Computed values

Q: What does r2SCAN-L give for GeS2Se2Sn (No. 8)?
A: The calculated band gap E_g is 0.63 eV.

Q: What does PBEsol+SOC give for NpPt2 (No. 227)?
A: The calculated band gap E_g is 0.00 eV.

Q: What does HSE06 give for Cu3FeS4 (No. 121)?
A: The calculated band gap E_g is 0.00 eV.

Task: estimate the PBEsol result for CdCo2Nd (No. 51) (remark: 4f levels left out).
Answer: calculated band gap E_g 0.00 eV